Computed values

With MS-PBEl, we obtain for Sc4SbS2 [P21/m] a density of states N(E) averaged over approximately EF ± 0.4 eV of 0.533 states/eV per atom.
With SevenNet-0 (machine-learned potential), we obtain for MnPt4Co4 [I4/mmm, tetragonal] a bulk modulus K of 188 GPa.
With TM, we obtain for Pb_Al (13-fold site) in Mn2FeAl3 [P4/mmm, tetragonal] (1 in 12) (remark: doubtful: it includes the strain energy of another functional's geometry) a substitution energy of 2.83 eV.
Calculations on Ni_Mg in wurtzite-stannite MgCu2SiS4 (1 in 4) with PBEsol+SOC yield a net magnetic moment of the simulation cell (spin only) of 1.988 μ_B, a maximum atom-resolved spin moment of 1.019 μ_B and a largest magnitude of the atomic orbital moment μL of 0.165 μ_B.
With DFT (PBEsol), we obtain for a neutral Sr vacancy (site 1 of 4) in Sr6IrRh [Amm2] (24-atom cell, from the pure elements) a defect formation enthalpy ΔHf of 1.91 eV.
Calculations on the zircon-type HoVO4(100) surface (7.1 Å film) with rev-vdW-DF2+U yield a magnetic moment of 0.67 μB/atom.
Calculations on the Ni3Cu5In4(10-10) surface [P-3m1, trigonal] (7.4 Å film) with r2SCAN+rVV10 yield an E_vac − EF of 4.50 eV.
With DFT (PBEsol), we obtain for Co4Ni3 [Immm] a softest optical mode frequency at q = 0 (negative if unstable) of 92.98 cm-1.
Calculations on MnAu3 [I4/mmm] with r2SCAN meta-GGA yield a longitudinal sound velocity vl (polycrystalline) of 3.353 km s⁻¹, a transverse wave speed cT in a polycrystalline solid of 1.359 km s⁻¹ and a Debye temperature from elastic wave velocities of 178.4 K.
Calculations on a slab cut parallel to the (110) plane of B4CO4 (about 12 Å thick (on the ordered crystal's own axes), with S for the outermost O) with MVS yield a VBM depth below vacuum of 6.66 eV.
With HSE06 hybrid DFT, we obtain for the (010) surface of CsVCl6 [C2/m] (13.8 Å film) an EA of 5.99 eV.
Calculations on Hg3SeTe2 [I-4m2] with DFT (PBEsol) yield a cell parameter a of 4.537 Å, a c of 19.06 Å, a density ρ of 7.924 g cm⁻³, a ⟨dNN⟩ of 2.751 Å and a minimum distance between any two atoms of 2.696 Å.
Calculations on the (001) surface of Pt4In [Imma] (20.8 Å film) with rev-vdW-DF2 yield an E_vac − EF of 4.95 eV.
Calculations on the Mg3La3IrPd2(10-10) surface [P-62m, hexagonal] (19.4 Å film) with vdW-DF-C09 yield an E_vac − EF of 2.25 eV.
Calculations on B2AsP [P-4m2, tetragonal] with GW (G0W0@HSE06) yield a median photon energy of the optical transitions of 7.049 eV.
With DFT-LDA, we obtain for a (101) film of Ti3MoCo2 (about 9 Å thick ({310} on the underlying cubic axes), with Ir for the outermost Co) (remark: doubtful) an E_vac − EF of 3.84 eV.